First-principles data

Calculations on melt-quenched amorphous Ga₀.₆₂Zn₀.₃₈O₁.₃₁ with r2SCAN+rVV10 (remark: a learned potential made the glass) yield a mass density (ρ) of 5.229 g/cm3, a modulus of elasticity of 94.9 GPa, a mean cationic coordination number ⟨CN⟩ of 4.35, a mean bond length ⟨d⟩ of 1.917 angstrom and an energy of formation of -1.85 eV/atom.
With r2SCAN+rVV10, we obtain for melt-quenched amorphous Sn₀.₄₅Mg₀.₂₆In₀.₁₈Ga₀.₁₁O₁.₅₉ (remark: a learned potential made the glass) a mass density (ρ) of 5.805 g/cm3, a modulus of elasticity of 122 GPa, a mean cationic coordination number ⟨CN⟩ of 5.44, a mean bond length ⟨d⟩ of 2.059 angstrom and an energy of formation of -2.03 eV/atom.
With r2SCAN+rVV10, we obtain for melt-quenched amorphous indium tin zinc oxide (Sn/(In+Sn+Zn) = 0.38, Zn/(In+Sn+Zn) = 0.24) (remark: a learned potential made the glass) a mass density (ρ) of 6.558 g/cm3, a modulus of elasticity of 116 GPa, a mean cationic coordination number ⟨CN⟩ of 5.50, a mean bond length ⟨d⟩ of 2.099 angstrom and an energy of formation of -1.73 eV/atom.
Calculations on melt-quenched amorphous indium tin zinc oxide (Sn/(In+Sn+Zn) = 0.21, Zn/(In+Sn+Zn) = 0.2) with r2SCAN+rVV10 (remark: a learned potential made the glass) yield a mass density (ρ) of 6.629 g/cm3, a modulus of elasticity of 112 GPa, a mean cationic coordination number ⟨CN⟩ of 5.45, a mean bond length ⟨d⟩ of 2.115 angstrom and an energy of formation of -1.73 eV/atom.
Calculations on melt-quenched amorphous Se₀.₅₅Sb₀.₂₆P₀.₁₂Ge₀.₀₇ with r2SCAN+rVV10 (remark: a learned potential made the glass) yield a mass density (ρ) of 4.679 g/cm3, a modulus of elasticity of 18.7 GPa, an average coordination number of 2.58, a mean bond length ⟨d⟩ of 2.520 angstrom and an energy of formation of -0.133 eV/atom.
With r2SCAN+rVV10, we obtain for amorphous Zn29Sn28Zr22Al21 oxide (remark: a learned potential made the glass) a mass density (ρ) of 5.392 g/cm3, a modulus of elasticity of 122 GPa, a mean cationic coordination number ⟨CN⟩ of 5.27, a mean bond length ⟨d⟩ of 2.017 angstrom and an energy of formation of -2.47 eV/atom.
Calculations on melt-quenched amorphous Si₀.₇₇Ba₀.₁₆La₀.₀₇Ox with r2SCAN+rVV10 (remark: a learned potential made the glass) yield a mass density (ρ) of 3.207 g/cm3, a modulus of elasticity of 59.1 GPa, a mean cationic coordination number ⟨CN⟩ of 4.68, a mean bond length ⟨d⟩ of 2.004 angstrom and an energy of formation of -3.10 eV/atom.
Calculations on melt-quenched amorphous Te₀.₄₆Ge₀.₂₉Se₀.₂₅ with r2SCAN+rVV10 (remark: a learned potential made the glass) yield a mass density (ρ) of 4.975 g/cm3, a modulus of elasticity of 18.7 GPa, an average coordination number of 2.61, a mean bond length ⟨d⟩ of 2.561 angstrom and an energy of formation of -0.0350 eV/atom.
Calculations on amorphous As35Se41Te24 with r2SCAN+rVV10 (remark: a learned potential made the glass) yield a mass density (ρ) of 4.828 g/cm3, a modulus of elasticity of 16.5 GPa, an average coordination number of 2.38, a mean bond length ⟨d⟩ of 2.514 angstrom and an energy of formation of 0.0210 eV/atom.
With r2SCAN+rVV10, we obtain for melt-quenched amorphous Ta₀.₅Zr₀.₃₇W₀.₁₃O₂.₃₈ (remark: a learned potential made the glass) a mass density (ρ) of 6.766 g/cm3, a modulus of elasticity of 101 GPa, a mean cationic coordination number ⟨CN⟩ of 5.85, a mean bond length ⟨d⟩ of 2.018 angstrom and an energy of formation of -3.10 eV/atom.
With r2SCAN+rVV10, we obtain for amorphous Ti50Nb40Ta10 oxide (remark: a learned potential made the glass) a mass density (ρ) of 4.642 g/cm3, a modulus of elasticity of 104 GPa, a mean cationic coordination number ⟨CN⟩ of 5.63, a mean bond length ⟨d⟩ of 1.949 angstrom and an energy of formation of -3.07 eV/atom.
With r2SCAN+rVV10, we obtain for melt-quenched amorphous silicon zirconium lanthanum oxynitride (Si₀.₆₆Zr₀.₁₉La₀.₁₅O₁.₄₉₇N₀.₂₈₅) (remark: a learned potential made the glass) a mass density (ρ) of 3.732 g/cm3, a modulus of elasticity of 88.8 GPa, a mean cationic coordination number ⟨CN⟩ of 4.73, a mean bond length ⟨d⟩ of 1.945 angstrom and an energy of formation of -2.86 eV/atom.
With r2SCAN+rVV10, we obtain for amorphous Hf62Al27La11 oxide (remark: a learned potential made the glass) a mass density (ρ) of 7.694 g/cm3, a modulus of elasticity of 142 GPa, a mean cationic coordination number ⟨CN⟩ of 5.99, a mean bond length ⟨d⟩ of 2.101 angstrom and an energy of formation of -3.62 eV/atom.
With a learned potential, we obtain for melt-quenched amorphous Ge₀.₄Te₀.₃₀₈Sb₀.₁₄Se₀.₀₉₂Si₀.₀₆ a mass density (ρ) of 5.152 g/cm3, an atomic density (N) of 32.89 atoms/nm³ and an average coordination number of 3.195.
With r²SCAN, we obtain for amorphous Co56Hf18P14Fe12 (remark: a learned potential made the glass) a mass density (ρ) of 9.939 g/cm3, an average coordination number of 12.1, a mean bond length ⟨d⟩ of 2.613 angstrom and an energy of formation of -0.264 eV/atom.
With r2SCAN+rVV10, we obtain for amorphous Si26Te74 oxide (remark: a learned potential made the glass) a mass density (ρ) of 4.842 g/cm3, a modulus of elasticity of 48.9 GPa, a mean cationic coordination number ⟨CN⟩ of 4.07, a mean bond length ⟨d⟩ of 1.876 angstrom and an energy of formation of -1.56 eV/atom.